First-principles data

| formula | space group | functional | net magnetization [μ_B/atom] |
|---|---|---|---|
| Fr3Sb2Cl9 | P-6m2 | r2SCAN+rVV10 | 0.00 |